First-principles data

| Compound | Space group | System | Theory | Result |
|---|---|---|---|---|
| Sr4Ag3As3I2 | R3m | (0001) surface, slab: large | RPBE | OH adsorption energy using the revised PBE functional of Hammer, Hansen and Nørskov -0.08 eV; OOH adsorption energy using the revised PBE functional of Hammer, Hansen and Nørskov 3.81 eV; OH adsorption energy minus OOH adsorption energy using the RPBE functional -3.89 eV |
| As1 Hf1 P1 Sc1 | #129 | (001) face, slab: large | RPBE | OH adsorption energy using the revised PBE functional of Hammer, Hansen and Nørskov -0.42 eV; H2O adsorption energy using the revised PBE functional of Hammer, Hansen and Nørskov -0.37 eV; OH adsorption energy minus H2O adsorption energy using the RPBE functional -0.05 eV |